Computed values

r²SCAN+U predicts that MgFe3(PO4)3 in P1 has an electron effective mass mn* (density of states) of 11 mₑ, an effective density of states for electrons at T = 300 K of 8.7e+20 cm^-3, a spacing of the two lowest conduction bands in the spin channel of the CBM of 0.07 eV, a hole effective mass mp* of 36 mₑ, a valence-band density-of-states effective mass of 14 mₑ and an effective density of states in the valence band at 300 K of 1.4e+21 cm^-3.
r²SCAN+rVV10 predicts that La3AlCrSe7 in P1 has an electron effective mass mn* (density of states) of 3.7 mₑ, an effective density of states for electrons at T = 300 K of 1.8e+20 cm^-3, a spacing of the two lowest conduction bands in the spin channel of the CBM of 0.01 eV, a hole effective mass mp* of 7.8 mₑ, a valence-band density-of-states effective mass of 7.0 mₑ and an effective density of states in the valence band at 300 K of 4.6e+20 cm^-3.